{"compound": "TiHf7O16", "space_group": "Fm-3m", "system": "compare: mixture", "method": "LDA", "volume in LDA [Å³ per atom]": 10.24, "formation energy in LDA [eV per atom]": -3.713}
{"compound": "VTi5C6", "space_group": "C2/m", "system": "compare: elements", "method": "LDA", "volume in LDA [Å³ per atom]": 9.46, "formation energy in LDA [eV per atom]": -0.875}